Simulation summary

Formula  Space group  Case  Method  Result  measured
rhombohedral Al1 As1 P1 Tl1  R3m  -  SCAN+rVV10  theoretical smallest direct gap 0.410 eV  -
cubic Al1 Hf1 Ir1 Sr1  F-43m  -  HSE06  theoretical smallest direct gap 1.849 eV; median energy of optical excitations 3.011 eV  -
SrSiF6  Fm-3m  -  PBEsol  theoretical smallest direct gap 7.206 eV  -
trigonal Hf1 Pt2 Se5 Te1  P3m1  biaxial ε_∥ = -2.4%, (0001) plane  r2SCAN+rVV10  theoretical smallest direct gap 1.036 eV  -
tetragonal Ba1 Se5 Y2 Zn1  I4/mcm  -  HSE06  theoretical smallest direct gap 1.378 eV  -
Li2HgSnSeTe3  Cm  +1.6% uniaxial strain along [010]  LDA  theoretical smallest direct gap 0.364 eV  -
θ-Al2O3  C2/m  at 1.5 GPa  HLE16  theoretical smallest direct gap 6.235 eV  Al2O3 (α, corundum, R-3c) at ambient pressure: band gap = 8.75 eV
hexagonal sodium yttrium oxide  P63/mmc  +1% [11-20] uniaxial strain  HSE06  theoretical smallest direct gap 5.588 eV; energy relative to the unstrained structure 0.895 meV/atom; uniaxial stress (tension positive) 2.035 GPa  -
monoclinic Ca1 Mg3 Se4  Cm  pressure: 2 GPa  evGW0@PBEsol  theoretical smallest direct gap 3.239 eV  -
monoclinic Al3 In1 P2 Sb2  Cm  -  LDA  theoretical smallest direct gap 0.683 eV  -
corundum-type In2O3  R-3c  +0.75% biaxial strain in the (11-20) plane  DD-RSH-CAM+SOC  theoretical smallest direct gap 3.704 eV  unstrained In2O3 (bixbyite, Ia-3): band gap = 2.9 eV
GaTaO4  Cmmm  +3% uniaxial strain along [010], other dimensions held  optB88-vdW  theoretical smallest direct gap 2.010 eV  -